- AuInSn (F-43m): PET-OMat-S (machine-learned potential) (remark: without LO-TO splitting) highest-frequency Γ mode without LO–TO splitting 104 cm⁻¹
- ordered ZrSe1.5Te0.5 (C2/m), 2D sheet, 2-layer: MS-B86bl (remark: doubtful: the gap is so narrow that the bands may be crossed or inverted) theoretical direct band gap 0.177 eV
- BaSbAsO6 (P312), neutral H interstitial, 27-atom cell, from the pure elements: SCAN+rVV10 (remark: doubtful: it includes the strain energy of another functional's geometry) formation energy 1.02 eV
- Co (Fm-3m): DFT-PBEsol net magnetic moment μ 1.61 Bohr magnetons per atom; vs measured: saturation moment per atom = 1.7 μB (fcc, bulk phase value)
- HfCoSn (P-62c), neutral Hf-on-Co antisite (10-fold site), 36-atom cell, from the pure elements: DFT-r2SCAN formation energy 3.17 eV
- Ta7WC4 (Pm), Mo substituting for Ta (site 5 of 7), 1 in 14: DFT-r2SCAN ΔE_sub 0.96 eV
- Ti4MnAu3 (P4/mmm), Zr substituting for Ti (13-fold site), 6.25% Zr: DFT-PBEsol average DOS within approximately ±0.4 eV of the Fermi level 0.961 states/eV per atom, spin polarisation near the Fermi level 0.91 %, maximum atom-resolved spin moment 0.525 Bohr magnetons
- Li3CeSb2 (P-3m1), substitutional Hg impurity at the Li site (7-fold site), 1 of 27 replaced: DFT-HSE06 (remark: doubtful: the run may have ended in a false, metastable or unconverged electronic or spin state) net μ_spin per cell 8 Bohr magnetons, maximum atom-resolved spin moment 1.029 Bohr magnetons
- WRu4Al3 (I4/mmm), (100) slab, 8.5-Å-thick slab: DFT-PBEsol workfunction 4.95 eV
- NiAg2Al4 (I4mm), (100) surface, 7.1 Å film: DFT-PBEsol (remark: doubtful: the cells may differ in a second way, such as a distortion that only some of them made, so their differences needn't come from the stated change) specific surface energy 1.25 J/m2
- ordered Mg0.5Cd0.5S (Pmmn), (010) slab, 15.9-Å-thick slab: MS2 (remark: doubtful: it includes the strain energy of another functional's geometry) specific surface energy 0.42 J/m2
- H3CdSeBr3 (P1): rev-vdW-DF2 lattice parameter along the a axis 4.496 angstrom, cell length b 6.345 angstrom, c lattice constant 6.581 angstrom, D_calc 3.852 g/cm^3, avg. NN distance r_NN 1.979 angstrom, average distance d_avg from Se to the 3 nearest atoms 1.539 angstrom